We ran PBE on Co₉NbTaTi (P4mm) ((001) biaxial strain, ε = +2%) and found that its ε⊥ (normal to the (001) plane) is -1.932 %.
We ran PBE on Mn3Ni9Ga4 (P4/mmm) (+1.6% biaxial strain in the (001) plane) and found that its ε⊥ (normal to the (001) plane) is -2.417 %.
When As₃GaIn₂ (I4̄m2) ((001) biaxial strain, ε = +2.4%) is calculated with PBEsol, the ε⊥ (normal to the (001) plane) is -2.631 %.
When Mn3Co3Pt2 (P4mm) (-1% biaxial strain in the (001) plane) is calculated with PBE (remark: not the ground state), the ε⊥ (normal to the (001) plane) is 1.210 %.
When WMoCuAl5 (P4/mmm) (-0.8% biaxial strain in the (001) plane) is calculated with PBE (remark: doubtful), the ε⊥ (normal to the (001) plane) is 0.289 %.
When FSbSe₂Sr (P4/nmm) ((001) biaxial strain, ε = -1.2%) is calculated with PBE+D3(BJ), the ε⊥ (normal to the (001) plane) is 1.053 %.
We ran PBE on Hf₂O₁₀Zr₃ (I4/mmm) ((001) biaxial strain, ε = +2.25%) and found that its ε⊥ (normal to the (001) plane) is -0.730 %.
When KLaO₄Ru (I4mm) ((001) biaxial strain, ε = +3%) is calculated with PBEsol, the ε⊥ (normal to the (001) plane) is -1.675 %.
We ran PBEsol on CsLiN₂Sn (P4̄m2) ((001) biaxial strain, ε = -0.5%) and found that its ε⊥ (normal to the (001) plane) is 0.316 %.
We ran PBEsol on Co₇Mn (P4/mmm) ((001) biaxial strain, ε = +2.4%) and found that its ε⊥ (normal to the (001) plane) is -2.704 %.
We ran PBEsol on GeO₄Si (I4₁md) ((001) biaxial strain, ε = -1%) and found that its ε⊥ (normal to the (001) plane) is 0.597 %.
When FeNiPdPt (P4/mmm) ((001) biaxial strain, ε = -1.2%) is calculated with PBEsol, the ε⊥ (normal to the (001) plane) is 1.528 %.
We ran r²SCAN on BaGeTi (P4/nmm) ((001) biaxial strain, ε = +1.6%) and found that its ε⊥ (normal to the (001) plane) is -0.983 %.
We ran PBEsol on AlCoRuTa (P4mm) ((001) biaxial strain, ε = +1.5%) and found that its ε⊥ (normal to the (001) plane) is -0.969 %.
We ran PBEsol on BaBiSr (I4/mmm) ((001) biaxial strain, ε = +2%) and found that its ε⊥ (normal to the (001) plane) is -0.936 %.
When Co2NiCu2Al5 (P4mm) (+0.75% biaxial strain in the (001) plane) is calculated with PBEsol, the ε⊥ (normal to the (001) plane) is -0.870 %.